Calculated properties

Q: What does transition-state theory on r2SCAN+rVV10 give for hexamethyldisilazane adsorbed on a-SiO2 (4.1 OH/nm²) (in-plane cell area 1.45 nm²) (remark: not checked against measurements; one patch of a glass that a learned potential made; the reference surface relaxed to a lower form; the slab has a lower form)?
A: The Arrhenius Ea for molecular desorption at 250 °C is 1.03 eV, the log10 A (s⁻¹), molecular desorption, 250 °C is 18.8, the lg(k_des/s⁻¹), molecular desorption, T = 150 °C is 6.6, the lg(k_des/s⁻¹), molecular desorption, T = 250 °C is 8.9, the lg(k_des/s⁻¹), molecular desorption, T = 350 °C is 10.5 and the lg(k_des/s⁻¹), molecular desorption, T = 450 °C is 11.6.

Q: What does transition-state theory on r2SCAN+rVV10 give for (cyclopentadienyl)tris(dimethylamido)hafnium adsorbed on a full inhibitor layer of butylamine (bound by BuNH2 → C4H11N*; 1.7 per nm²) on amorphous Si3N4 film surface with NH2 and NH site densities of 4.3 and 4.3 nm⁻², respectively (in-plane cell area 1.16 nm²) (remark: not checked against measurements; one patch of a glass that a learned potential made; the slab has a lower form; with estimated vibrations)?
A: The Arrhenius Ea for molecular desorption at 250 °C is 0.95 eV, the log10 A (s⁻¹), molecular desorption, 250 °C is 19.1, the lg(k_des/s⁻¹), molecular desorption, T = 150 °C is 7.8, the lg(k_des/s⁻¹), molecular desorption, T = 250 °C is 9.9 and the lg(k_des/s⁻¹), molecular desorption, T = 350 °C is 11.4.

Task: estimate the transition-state theory on rev-vdW-DF2//r2SCAN+rVV10 result for dimethylbis(methylcyclopentadienyl)hafnium adsorbed on a full inhibitor layer of acetic acid (bound by AcOH + OH* → C2H3O2* + H2O; 6.7 per nm²) on a-HfO2 (6.7 OH/nm²) (in-plane cell area 1.19 nm²) (remark: not checked against measurements; one patch of a glass that a learned potential made; with estimated vibrations).
Answer: Arrhenius Ea for molecular desorption at 250 °C 0.62 eV, lg(k_des/s⁻¹), molecular desorption, T = 150 °C 10.9 and lg(k_des/s⁻¹), molecular desorption, T = 250 °C 12.3

Q: What does transition-state theory on rev-vdW-DF2//r2SCAN+rVV10 give for trimethylaluminium adsorbed on a full inhibitor layer of (dimethylamino)trimethylsilane (bound by SiMe3(NMe2) → SiC5H14N* + ½ H2; 1.9 per nm²), less one molecule per cell, on bare Ru(0001) (1.57 nm² cell) (remark: not checked against measurements; with estimated vibrations)?
A: The Arrhenius Ea for molecular desorption at 250 °C is 1.56 eV, the lg(k_des/s⁻¹), molecular desorption, T = 150 °C is -0.2, the lg(k_des/s⁻¹), molecular desorption, T = 250 °C is 3.4 and the lg(k_des/s⁻¹), molecular desorption, T = 350 °C is 5.8.

Q: What does transition-state theory on r2SCAN+rVV10 give for MoOCl4 adsorbed on a full inhibitor layer of butanethiol (bound by BuSH → C4H9* + S* + ½ H2; 2.7 per nm²) on bare W(110) (1.48 nm² cell) (remark: not checked against measurements; the inhibitors move aside, over an unknown barrier; with estimated vibrations)?
A: The Arrhenius Ea for molecular desorption at 400 °C is 2.18 eV, the log10 A (s⁻¹), molecular desorption, 400 °C is 18.0, the lg(k_des/s⁻¹), molecular desorption, T = 250 °C is -3.1, the lg(k_des/s⁻¹), molecular desorption, T = 400 °C is 1.6 and the lg(k_des/s⁻¹), molecular desorption, T = 550 °C is 4.6.

Q: What does transition-state theory on HSE06-D3(BJ)//r2SCAN+rVV10 give for MoCl5 adsorbed on a full inhibitor layer of acetic acid (bound by AcOH + OH* → C2H3O2* + H2O; 5.6 per nm²) on Cu2O(100) with 5.6 bridging OH/nm² (model of native copper oxide) (in-plane cell area 1.43 nm²) (remark: not checked against measurements; its electronic state is in doubt; with estimated vibrations)?
A: The Arrhenius Ea for molecular desorption at 400 °C is 0.75 eV, the lg(k_des/s⁻¹), molecular desorption, T = 250 °C is 9.5, the lg(k_des/s⁻¹), molecular desorption, T = 400 °C is 11.1 and the lg(k_des/s⁻¹), molecular desorption, T = 550 °C is 12.1.

Task: estimate the transition-state theory on rev-vdW-DF2//r2SCAN+rVV10 result for Hf(NO3)4 adsorbed on hydroxylated monoclinic ZrO2(-111) with 4.5 bridging OH nm⁻² (in-plane cell area 1.33 nm²) (remark: not checked against measurements; includes a rearrangement of the surface; the adsorbed molecule has a nearly broken bond).
Answer: Arrhenius Ea for molecular desorption at 250 °C 3.02 eV, lg(k_des/s⁻¹), molecular desorption, T = 150 °C -16.1, lg(k_des/s⁻¹), molecular desorption, T = 250 °C -9.2, lg(k_des/s⁻¹), molecular desorption, T = 350 °C -4.6 and lg(k_des/s⁻¹), molecular desorption, T = 450 °C -1.2

Q: What does transition-state theory on rev-vdW-DF2//r2SCAN+rVV10 give for tetrakis(dimethylamido)hafnium adsorbed on a full inhibitor layer of butylphosphonic acid (bound by BuPO3H2 + OH* → PC4H10O3* + H2O; 5.4 per nm²), less one molecule per cell, on amorphous Al2O3 with 7.2 OH per nm² (1.11 nm² cell) (remark: not checked against measurements; one patch of a glass that a learned potential made; the reference layer relaxed to a lower form; the slab has a lower form; with estimated vibrations)?
A: The Arrhenius Ea for molecular desorption at 250 °C is 0.67 eV, the lg(k_des/s⁻¹), molecular desorption, T = 150 °C is 11.0 and the lg(k_des/s⁻¹), molecular desorption, T = 250 °C is 12.6.

Task: estimate the transition-state theory on r2SCAN+rVV10 result for bis(tert-butylimido)bis(dimethylamido)molybdenum adsorbed on a full inhibitor layer of acetic acid (bound by AcOH → C2H3O2* + ½ H2; 5.6 per nm²), less one molecule per cell, on bare TiN(100) (1.78 nm² cell) (remark: not checked against measurements; with estimated vibrations).
Answer: Arrhenius Ea for molecular desorption at 250 °C 1.02 eV, log10 A (s⁻¹), molecular desorption, 250 °C 19.7, lg(k_des/s⁻¹), molecular desorption, T = 150 °C 7.5, lg(k_des/s⁻¹), molecular desorption, T = 250 °C 9.8 and lg(k_des/s⁻¹), molecular desorption, T = 350 °C 11.4

Q: What does transition-state theory on rev-vdW-DF2//r2SCAN+rVV10 give for RuO4 adsorbed on a full inhibitor layer of methanethiol (bound by MeSH → CH3S* + ½ H2; 6.1 per nm²) on clean (111) facet of Cu (in-plane cell area 1.48 nm²) (remark: not checked against measurements; the adsorbed precursor is ionized, so this holds only at about one per cell; with estimated vibrations)?
A: The Arrhenius Ea for molecular desorption at 250 °C is 0.69 eV, the lg(k_des/s⁻¹), molecular desorption, T = 150 °C is 7.1, the lg(k_des/s⁻¹), molecular desorption, T = 250 °C is 8.7 and the lg(k_des/s⁻¹), molecular desorption, T = 350 °C is 9.8.

Q: What does transition-state theory on optB88-vdW//r2SCAN+rVV10 give for (dimethylamino)trimethylsilane adsorbed on bare tetragonal W2N(001), of the β-Mo2N type (in-plane cell area 1.46 nm²) (remark: not checked against measurements; its electronic state is in doubt; the slab has a lower form)?
A: The Arrhenius Ea for molecular desorption at 250 °C is 1.43 eV, the lg(k_des/s⁻¹), molecular desorption, T = 150 °C is 2.9, the lg(k_des/s⁻¹), molecular desorption, T = 250 °C is 6.2, the lg(k_des/s⁻¹), molecular desorption, T = 350 °C is 8.4 and the lg(k_des/s⁻¹), molecular desorption, T = 450 °C is 9.9.

Q: What does transition-state theory on optB88-vdW//r2SCAN+rVV10 give for tetrakis(dimethylamido)hafnium adsorbed on a full inhibitor layer of acetic acid (bound by AcOH + OH* → C2H3O2* + H2O; 3.4 per nm²), less one molecule per cell, on amorphous WO3 surface bearing 4.1 OH groups per square nanometer, a model of the native oxide on W metal (in-plane cell area 1.46 nm²) (remark: not checked against measurements; one patch of a glass that a learned potential made; with estimated vibrations)?
A: The Arrhenius Ea for molecular desorption at 250 °C is 1.61 eV, the lg(k_des/s⁻¹), molecular desorption, T = 150 °C is 3.3, the lg(k_des/s⁻¹), molecular desorption, T = 250 °C is 6.9 and the lg(k_des/s⁻¹), molecular desorption, T = 350 °C is 9.4.

Task: estimate the transition-state theory on rev-vdW-DF2//r2SCAN+rVV10 result for aniline adsorbed on OH- and H-passivated Si(100)-(2×1) with one of each on every dimer and the OH groups lined up on a single side of the row (in-plane cell area 1.18 nm²) (remark: not checked against measurements).
Answer: Arrhenius Ea for molecular desorption at 250 °C 0.66 eV, lg(k_des/s⁻¹), molecular desorption, T = 150 °C 9.9, lg(k_des/s⁻¹), molecular desorption, T = 250 °C 11.5, lg(k_des/s⁻¹), molecular desorption, T = 350 °C 12.5 and lg(k_des/s⁻¹), molecular desorption, T = 450 °C 13.2

Task: estimate the transition-state theory on ωB97M-V//r2SCAN+rVV10 result for MoF6 adsorbed on a-TiO2 (4.1 OH/nm²) (in-plane cell area 1.46 nm²) (remark: not checked against measurements; one patch of a glass that a learned potential made).
Answer: Arrhenius Ea for molecular desorption at 250 °C 0.84 eV, lg(k_des/s⁻¹), molecular desorption, T = 150 °C 8.1, lg(k_des/s⁻¹), molecular desorption, T = 250 °C 10.0, lg(k_des/s⁻¹), molecular desorption, T = 350 °C 11.3 and lg(k_des/s⁻¹), molecular desorption, T = 450 °C 12.2

Task: estimate the transition-state theory on r2SCAN+rVV10 result for Mo(C6H6)2 adsorbed on a full inhibitor layer of (dimethylamino)trimethylsilane (bound by SiMe3(NMe2) → SiC5H14N* + ½ H2; 2.0 per nm²) on clean (110) facet of Mo (in-plane cell area 1.54 nm²) (remark: not checked against measurements; a structure isn't fully relaxed; with estimated vibrations).
Answer: Arrhenius Ea for molecular desorption at 250 °C 0.54 eV, log10 A (s⁻¹), molecular desorption, 250 °C 16.4, lg(k_des/s⁻¹), molecular desorption, T = 150 °C 10.0, lg(k_des/s⁻¹), molecular desorption, T = 250 °C 11.2 and lg(k_des/s⁻¹), molecular desorption, T = 350 °C 12.0